DFT results

optB86b-vdW on r2SCAN geometries predicts that dissolved Sn in ScAl in Pm-3m (rich limits set by the pure elements or spontaneous vacancies, ignoring other compounds) (remark: the same calculation in r2SCAN missed its lab check; this route is in doubt) has an equilibrium activation energy Q for diffusion via Al vacancies in the Sc-rich limit, measured from its lowest-energy site of 2.77 eV and an equilibrium activation energy for diffusion by the Al vacancy mechanism, relative to its most stable site (Al-rich limit) of 3.72 eV.
optB86b-vdW on r2SCAN geometries gives dissolved Ti in OsAl in Pm-3m (rich limits set by the pure elements or spontaneous vacancies, ignoring other compounds) (remark: the same calculation in r2SCAN missed its lab check) an equilibrium activation energy Q for diffusion via Al vacancies in the Os-rich limit, measured from its lowest-energy site of 6.44 eV and an equilibrium activation energy for diffusion by the Al vacancy mechanism, relative to its most stable site (Al-rich limit) of 7.21 eV.
RPBE on r2SCAN geometries gives dissolved Cd in AuAl2 in Fm-3m (rich limits set by the pure elements or spontaneous vacancies, ignoring other compounds) (remark: the same calculation in r2SCAN missed its lab check) an equilibrium activation energy Q for diffusion via Al vacancies in the Au-rich limit, measured from its lowest-energy site of 1.67 eV and an equilibrium activation energy for diffusion by the Al vacancy mechanism, relative to its most stable site (Al-rich limit) of 2.30 eV.
RPBE on r2SCAN geometries gives dissolved K in RuAl in Pm-3m (rich limits set by the pure elements or spontaneous vacancies, ignoring other compounds) (remark: the same calculation in r2SCAN missed its lab check; this route is in doubt) an equilibrium activation energy Q for diffusion via Al vacancies in the Ru-rich limit, measured from its lowest-energy site of 5.07 eV and an equilibrium activation energy for diffusion by the Al vacancy mechanism, relative to its most stable site (Al-rich limit) of 8.88 eV.
RPBE on r2SCAN geometries gives Nb solute in TiAl3 in No. 139 (element-rich limits at μ_i = μ_i(pure element) or where a vacancy formation energy reaches zero, other compounds neglected) (remark: the same calculation in r2SCAN missed its lab check; this route is in doubt) an equilibrium activation energy Q for diffusion via Al vacancies in the Ti-rich limit, measured from its lowest-energy site of 2.89 eV and an equilibrium activation energy for diffusion by the Al vacancy mechanism, relative to its most stable site (Al-rich limit) of 5.48 eV.